Computed values

| formula | space group | system | theory | remark | ΔE_rxn per atom removed (overall reaction) [eV] |
|---|---|---|---|---|---|
| bulk MgF2 | P42/mnm | etch reaction MgF2(s) + NH3(g) → MgF(NH2)(g) + HF(g) | HSE06-D3(BJ)//r2SCAN+rVV10 | only r2SCAN+rVV10 has a lab check's verdict | 5.49 |
| GeO2 in its bulk form | P42/mnm | etch reaction GeO2(s) + 4 HCOOH(g) → Ge(HCOO)4(g) + 2 H2O(g) | r2SCAN+rVV10 | - | 0.95 |
| F-covered monoclinic ZrO2(-111), 18.0 F atoms/nm² | - | reaction Zr* + 4 F* + HCOOH(g) → Zr vacancy + ZrF3(HCOO)(g) + HF(g) at a top Zr atom (originally bonded to 6 F; already out on the surface, 6.4 Å from its lattice site), reconstructed surface, 1.33 nm² cell | rev-vdW-DF2//r2SCAN+rVV10 | r2SCAN+rVV10 missed its lab check on which materials etch; the surface has many rebuilt forms, and lower ones may exist; the surface is metastable, as it has a lower form | 2.30 |
| MgCl2(10-14) | - | reaction Mg* + 2 Cl* + Htfac(g) → Mg vacancy + MgCl(tfac)(g) + HCl(g) (tfac = trifluoroacetylacetonate) at a top Mg atom (originally bonded to 5 Cl), simulation cell with a 1.56 nm² cross-section parallel to the surface | RPBE//r2SCAN+rVV10 | r2SCAN+rVV10 missed its lab check on which materials etch | 1.49 |
| YF3(010) | - | reaction Y* + 3 F* + 3 H(Me2amd)(g) → Y vacancy + Y(Me2amd)3(g) + 3 HF(g) (Me2amd = N,N'-dimethylacetamidinate) at a top Y atom (originally bonded to 8 F), simulation cell with a 1.66 nm² cross-section parallel to the surface | rev-vdW-DF2//r2SCAN+rVV10 | r2SCAN+rVV10 missed its lab check on which materials etch | 6.73 |
| CaO in its bulk form | Fm-3m | etch reaction CaO(s) + 2 HCl(g) + pyridine(g) → CaCl2(py)(g) + H2O(g) (py = pyridine) | r2SCAN+rVV10 | - | -0.33 |
| CdF2(111) | - | reaction Cd* + 2 F* + 2 SiBr4(g) → Cd vacancy + CdBr2(g) + 2 SiFBr3(g) at a top Cd atom (originally bonded to 7 F), simulation cell with a 1.50 nm² cross-section parallel to the surface | ωB97M-V//r2SCAN+rVV10 | r2SCAN+rVV10 missed its lab check on which materials etch | 1.42 |
| sixfold-coordinated site on ScF3(100) | - | reaction Sc* + 3 F* + 2 PMe3(g) → Sc vacancy + ScF3(PMe3)2(g) at a top Sc atom (originally bonded to 6 F), simulation cell with a 1.62 nm² cross-section parallel to the surface | RPBE//r2SCAN+rVV10 | not checked against measurements; includes a rearrangement of the surface; the vacancy's form may be peculiar to r2SCAN+rVV10 | 2.65 |
| a-HfF4 | - | reaction Hf* + 4 F* + 3 H(Me2amd)(g) → Hf vacancy + HfF(Me2amd)3(g) + 3 HF(g) (Me2amd = N,N'-dimethylacetamidinate) at a top Hf atom (originally bonded to 6 F), simulation cell with a 1.39 nm² cross-section parallel to the surface | HSE06-D3(BJ)//r2SCAN+rVV10 | r2SCAN+rVV10 missed its lab check on which materials etch; one site of one small amorphous model | 3.85 |
| bulk La2O3 | P-3m1 | etch reaction 1/2 La2O3(s) + 3 Htfac(g) → La(tfac)3(g) + 1.5 H2O(g) (tfac = trifluoroacetylacetonate) | HSE06-D3(BJ)//r2SCAN+rVV10 | only r2SCAN+rVV10 has a lab check's verdict | -0.38 |
| LaF3 in its bulk form | P-3c1 | etch reaction LaF3(s) + PEt3(g) → LaF3(PEt3)(g) | r2SCAN+rVV10 | - | 3.60 |
| BaF2(111) | - | reaction Ba* + 2 F* + NH3(g) → Ba vacancy + BaF2(NH3)(g) at a top Ba atom (originally bonded to 7 F), simulation cell with a 1.48 nm² cross-section parallel to the surface | rev-vdW-DF2//r2SCAN+rVV10 | not checked against measurements | 4.84 |
| fluorinated wurtzite ZnO(10-10) with 11.9 F/nm² | - | reaction Zn* + 2 F* + 2 Hacnac(g) → Zn vacancy + Zn(acnac)2(g) + 2 HF(g) (acnac = 4-iminopent-2-en-2-olate) at a top Zn atom (originally bonded to 4 F and 1 O), simulation cell with a 1.34 nm² cross-section parallel to the surface | RPBE//r2SCAN+rVV10 | r2SCAN+rVV10 missed its lab check on which materials etch; the surface is metastable, as it has a lower form | 1.04 |
| sixfold-coordinated site on GaF3(01-12) | - | reaction Ga* + 3 F* + H(Me2amd)(g) → Ga vacancy + GaF2(Me2amd)(g) + HF(g) (Me2amd = N,N'-dimethylacetamidinate) at a top Ga atom (originally bonded to 6 F), simulation cell with a 2.01 nm² cross-section parallel to the surface | RPBE//r2SCAN+rVV10 | r2SCAN+rVV10 missed its lab check on which materials etch | 1.55 |
| β-PbF2(111) | - | reaction Pb* + 2 F* + 2 HCl(g) → Pb vacancy + PbCl2(g) + 2 HF(g) at a top Pb atom (originally bonded to 7 F), 1.35 nm² cell | HSE06-D3(BJ)//r2SCAN+rVV10 | r2SCAN+rVV10 missed its lab check on which materials etch; may include a rearrangement of the surface; the vacancy's form may be peculiar to r2SCAN+rVV10 | 2.19 |
| (111)-oriented bixbyite Y2O3 with a clean surface | - | reaction Y* + 3 CH3OH(g) → Y vacancy holding 3 H + Y(OCH3)3(g) at a top Y atom (originally bonded to 5 O), simulation cell with a 1.94 nm² cross-section parallel to the surface | rev-vdW-DF2//r2SCAN+rVV10 | r2SCAN+rVV10 missed its lab check on which materials etch | 1.36 |
| Sc2O3 in its bulk form | Ia-3 | etch reaction 1/2 Sc2O3(s) + 3 CH3COOH(g) → Sc(CH3COO)3(g) + 1.5 H2O(g) | ωB97M-V//r2SCAN+rVV10 | only r2SCAN+rVV10 has a lab check's verdict | 0.62 |
| CrF3 in its bulk form | R-3c | etch reaction CrF3(s) + Hacac(g) → CrF2(acac)(g) + HF(g) | rev-vdW-DF2//r2SCAN+rVV10 | only r2SCAN+rVV10 has a lab check's verdict | 2.24 |
| NiF2 in its bulk form | P42/mnm | etch reaction NiF2(s) + 2 HBr(g) → NiBr2(g) + 2 HF(g) | RPBE//r2SCAN+rVV10 | only r2SCAN+rVV10 has a lab check's verdict | 0.10 |
| MnCl2(10-14) | - | reaction Mn* + 2 Cl* + 2 CF3COOH(g) → Mn vacancy + Mn(CF3COO)2(g) + 2 HCl(g) at a top Mn atom (originally bonded to 5 Cl), simulation cell with a 1.58 nm² cross-section parallel to the surface | rev-vdW-DF2//r2SCAN+rVV10 | r2SCAN+rVV10 missed its lab check on which materials etch | 2.70 |
| LaCl3 in its bulk form | P63/m | etch reaction LaCl3(s) + 3 CF3COOH(g) → La(CF3COO)3(g) + 3 HCl(g) | RPBE//r2SCAN+rVV10 | only r2SCAN+rVV10 has a lab check's verdict | 1.30 |
| bulk Ni | Fm-3m | etch reaction Ni(s) + 2 HCl(g) + pyridine(g) → NiCl2(py)(g) + H2(g) (py = pyridine) | r2SCAN+rVV10 | - | -0.39 |
| bare NiO(100) | - | reaction Ni* + 2 HCl(g) + 2 CO(g) → Ni vacancy holding 2 H + NiCl2(CO)2(g) at a top Ni atom (originally bonded to 5 O), 1.38 nm² cell | RPBE//r2SCAN+rVV10 | not checked against measurements | -1.74 |
| fivefold site of FeF3(01-12) | - | reaction Fe* + 3 F* + 2 Hhfac(g) → Fe vacancy + FeF(hfac)2(g) + 2 HF(g) at a top Fe atom (originally bonded to 5 F), simulation cell with a 1.33 nm² cross-section parallel to the surface | r2SCAN+rVV10 | this method missed its lab check on which materials etch | 3.66 |